DFT results

Calculations on rutile GeO$_{2}$(100) surface (P4$_{2}$/mnm) (t$_{film}$ = 11.2 Å) with DFT-HSE06 yield an ionisation energy of 9.74 eV.
With DFT-PBE, we obtain for Cd$_{2}$ZnSSe$_{2}$(100) surface (I$\bar{4}$m2) (t$_{film}$ = 10.5 Å) an ionisation energy of 5.70 eV.
With DFT-PBE, we obtain for the (11-20) surface of InAl3N4 (P3m1) (8.0 Å film) an ionisation energy of 5.32 eV.
Calculations on Ca$_{2}$Ge(010) surface (Pnma) (t$_{film}$ = 7.2 Å) with DFT-r2SCAN yield an ionisation energy of 3.26 eV.
Calculations on Li$_{2}$GaAlO$_{4}$(010) surface (C2/m) (t$_{film}$ = 4.3 Å) with HSE06@PBE yield an ionisation energy of 6.67 eV.
With optB88-vdW, we obtain for a two-dimensional structure of 2H-WTe$_{2}$ (3-layer slab) an ionisation energy of 4.71 eV.
With PBE+D3, we obtain for a sheet of Janus SnSSe (P3m1) (2 layers) (remark: doubtful) an ionisation energy of 6.34 eV.
With HSE06@PBE, we obtain for a two-dimensional structure of PbBr$_{2}$ (P6$_{3}$mc) (2-layer slab) an ionisation energy of 7.54 eV.
With DFT-PBEsol, we obtain for Si$_{3}$CGe$_{2}$(100) surface (Imm2) (t$_{film}$ = 3.6 Å) an ionisation energy of 5.04 eV.
Calculations on Hg$_{2}$AsI(11$\bar{2}$0) surface (R3m) (t$_{film}$ = 9.0 Å) with PBE+D3 yield an ionisation energy of 5.12 eV.
Calculations on Sc$_{5}$InN$_{6}$(100) surface (C2/m) (t$_{film}$ = 9.5 Å) with DFT-PBEsol yield an ionisation energy of 3.55 eV.
Calculations on the (110) surface of SrCaSbI (P4/mmm) (6.6 Å film) with r2SCAN+D3(BJ) yield an ionisation energy of 4.04 eV.
Calculations on a two-dimensional structure of TiPt$_{2}$S$_{2}$Se$_{4}$ (Cm) (2-layer slab) with rev-vdW-DF2 (remark: doubtful) yield an ionisation energy of 5.67 eV.
With DFT-r2SCAN, we obtain for the (11-20) surface of Cd2STe (P3m1) (4.3 Å film) an ionisation energy of 5.99 eV.
With DFT (LDA), we obtain for SnHfS$_{3}$(010) surface (Pnma) (t$_{film}$ = 3.7 Å) an ionisation energy of 6.37 eV.
Calculations on a sheet of Ga4TeSe3 (Cm) (1 layer) with DFT-r2SCAN (remark: doubtful) yield an ionisation energy of 5.89 eV.